First-principles data

We ran r²SCAN on CdGeP2 chalcopyrite and found that its energy offset between the first and second valence bands is 0.16 eV. When HPbSe (P21/c) is calculated with r2SCAN+rVV10 shifted to the HSE06 gap, the static index of refraction (electronic only) is 3.05, the high-frequency relative permittivity is 9.31, the index of refraction n for 589 nm light is 3.92, the static electronic birefringence is 0.912, the optical birefringence at 589 nm is 1.785 and the direct absorption onset at α = 1 μm⁻¹ is 1.83 eV. We ran r2SCAN+U shifted to the HSE06 gap on CrV2(PO4)3 (C2/c) and found that its static index of refraction (electronic only) is 1.83, its high-frequency relative permittivity is 3.36, its index of refraction n for 589 nm light is 1.90, its static electronic birefringence is 0.073, its optical birefringence at 589 nm is 0.044 and its direct absorption onset at α = 1 μm⁻¹ is 2.38 eV. We ran r²SCAN on CoFe2Ir3 (Cmmm) and found that its ρλ along the worst axis is 45.0 ×10⁻¹⁶ Ω m². We ran r2SCAN with spin–orbit coupling on Cs2U3O8(TeO3)2 (P-1) and found that its bandgap (r2SCAN, SOC included) is 1.90 eV. We ran r²SCAN on LaMg2Sc (P4/mmm) and found that its reflectivity (450 nm) is 58 %, its reflectivity (550 nm) is 63 %, its reflectivity (633 nm) is 65 % and its reflectivity (650 nm) is 65 %. We ran r²SCAN on BiPdSe (P3m1) and found that its ε″ (interband, 3 eV) is 12 and its ε″ (interband, 5 eV) is 3.4. We ran r2SCAN+rVV10 on Br4KNa3 (Cmmm) and found that its ΔEf is -1.83 eV atom⁻¹. When Ba3Ga4Ge2 (C2/m) is calculated with r²SCAN, the Drude plasma frequency is 2.30 eV, the root-mean-square Fermi velocity is 3.79 ×10⁵ m/s, the ρ·λ is 37.5 ×10⁻¹⁶ Ω m², the minimum plasma frequency is 1.72 eV, the maximum plasma frequency is 2.80 eV and the resistivity scaling figure of merit ρλ for the best axis is 25.3 ×10⁻¹⁶ Ω m². We ran r2SCAN+rVV10 on AlCsHSb (R3m) and found that its B0 is 29 GPa. When Ba2GeSe2Te2 (P21/m) is calculated with r2SCAN+rVV10, the C11 is 47.3 GPa, the C12 is 18.2 GPa, the C13 is 21.4 GPa, the C22 is 58.1 GPa, the C23 is 16.8 GPa and the C33 is 52.6 GPa. We ran r²SCAN on AuLa2NNi (P4/mmm) and found that its ρλ along the worst axis is 14.4 ×10⁻¹⁶ Ω m² and its spin polarization P of the electric current is 18 %. When CdMgS2 (I41/amd) is calculated with r²SCAN, the minimum magnesium–sulfur bond distance d_min is 2.60 Å and the minimum cadmium–sulfur bond distance d_min is 2.67 Å. When Br2Na2OTl2 (I4/mmm) is calculated with r2SCAN+rVV10, the ΔEf is -1.24 eV atom⁻¹. When NOY2 (C2/c) is calculated with r²SCAN, the 400–700 nm absorption cross section per volume of a sphere in water in the small-particle limit is 58 μm²/μm³ and the 700–1350 nm absorption cross section per volume of a sphere in water in the small-particle limit is 3.2 μm²/μm³. We ran r²SCAN on Sc3Si2 (P4/mbm) and found that its average Bader volume per Sc atom is 13.8 Å^3 and its average Bader volume per Si atom is 27.7 Å^3. We ran r2SCAN+U+rVV10 shifted to the HSE06 gap on Br4KMn (P-1) and found that its principal refractive index at 589 nm (axis inclined 23° to c) is 1.93, its refractive index at 589 nm for light polarized at 37° to b is 1.92 and its refractive index n at 49° from [100] (λ = 589 nm) is 2.25. We ran r²SCAN on NiSi5Y10 (Fmm2) and found that its saturation magnetisation μ_0M_s is 0.061 T and its DOS spin polarization at EF is 33 %. We ran r²SCAN on CdIn2TiO6 (R3) and found that its r2SCAN band gap without spin-orbit coupling is 2.62 eV. We ran HSE on ClPmSe (P21/m) (remark: 4f levels left out) and found that its calculated bandgap is 2.99 eV. We ran r²SCAN on BiInO3 (Pcca) and found that its abs(CQ) for In is 92.9 MHz and its highest pure quadrupole resonance frequency of indium is 15.3 MHz. When P4TeY5 (Immm) is calculated with r²SCAN, the ΔEf is -1.83 eV atom⁻¹. We ran r²SCAN on InPt8Sr3 (R3m) and found that its ε″ (interband, 3 eV) is 14 and its ε″ (interband, 5 eV) is 6.1. When Mo7V2 (P-3m1) is calculated with r²SCAN, the B0 is 258 GPa. We ran r2SCAN+U on F3FeK2O4S (Pbcn) and found that its K/G is 1.99, its longitudinal elastic wave velocity (vl) is 4.36 km s⁻¹, its S-wave velocity VS is 2.39 km s⁻¹, its mean acoustic wave velocity is 2.67 km s⁻¹, its T_Debye is 322 K and its minimum lattice contribution to the thermal conductivity is 0.84 W/m-K. We ran r²SCAN on Ag2Al3La (P6/mmm) and found that its elastic shear modulus is 52.2 GPa, its E is 131 GPa, its Poisson coefficient is 0.26, its crystallographic density Dx is 6.07 g cm⁻³, its inverse volume compressibility is 89.7 GPa and its universal elastic anisotropy (AU) is 0.06. We ran r2SCAN+rVV10 on CdCu2GeSeTe3 (Cm) and found that its Ge-site Vzz is 1.57 ×10²¹ V/m², its EFG asymmetry parameter η at the Ge site is 0.18, its abs(CQ) for Ge is 7.46 MHz, its highest pure quadrupole resonance frequency of germanium is 1.24 MHz, its Se-site Vzz is 25.7 ×10²¹ V/m² and its EFG asymmetry parameter η at the Se site is 0.19. When B2Ir3Zn (Pmma) is calculated with r²SCAN, the reflectivity (450 nm) is 44 %, the reflectivity (550 nm) is 45 %, the reflectivity (633 nm) is 45 % and the reflectivity (650 nm) is 45 %. We ran r²SCAN on Mg5PtAu2 (Pbam) and found that its ε″ (interband, 3 eV) is 5.6 and its ε″ (interband, 5 eV) is 3.2. We ran HSE on modified-fluorite O2Ru and found that its electron DOS mass mde is 1.2 m₀, its conduction band effective density of states Nc at 300 K is 3.2e+19 cm⁻³, its hole effective mass mh* is 1.4 m₀, its mh* (DOS) is 2.4 m₀ and its effective DOS Nv (T = 300 K) is 9.5e+19 cm⁻³. When Mg8Bi (I4/mmm) is calculated with r²SCAN, the shortest Mg–Mg distance is 3.11 Å and the minimum magnesium–bismuth bond distance d_min is 3.23 Å. We ran r²SCAN on Al2Cu2Zn (Pmmn) and found that its mean atomic volume is 14.4 Å³ per atom.